DFT-PBEsol gives CoPtCu (P4mm) a transverse speed of sound in a polycrystal of 2.400 km/s and an elastic Debye temperature of 346.5 K. SevenNet-0 (machine-learned potential) gives Sr2Cu3AuSn4 (P1) a transverse speed of sound in a polycrystal of 1.443 km/s and an elastic Debye temperature of 169.1 K. MACE-MPA-0 (machine-learned potential) predicts that ordered Ni2Sn0.5Si0.5O4 (F-43m) has a transverse speed of sound in a polycrystal of 3.542 km/s and an elastic Debye temperature of 537.4 K. MACE-MPA-0 (machine-learned potential) predicts that Co10CuNi (Cm) has a transverse speed of sound in a polycrystal of 3.138 km/s and an elastic Debye temperature of 469.6 K. SevenNet-0 (machine-learned potential) predicts that CoNi5In2 (I4/mmm) has a transverse speed of sound in a polycrystal of 2.339 km/s and an elastic Debye temperature of 332.6 K. Stillinger-Weber (force field) predicts that ordered Cd0.8Hg0.2S0.4Se0.6 (Cm) has a transverse speed of sound in a polycrystal of 2.308 km/s and an elastic Debye temperature of 256.0 K. MACE-MPA-0 (machine-learned potential) predicts that Ti5CrSi2 (P-4m2) has a transverse speed of sound in a polycrystal of 4.137 km/s and an elastic Debye temperature of 563.8 K. PET-MAD-S 1.6 (machine-learned potential) predicts that Zn6S2TeSe3 (P1) has a transverse speed of sound in a polycrystal of 2.438 km/s and an elastic Debye temperature of 286.8 K.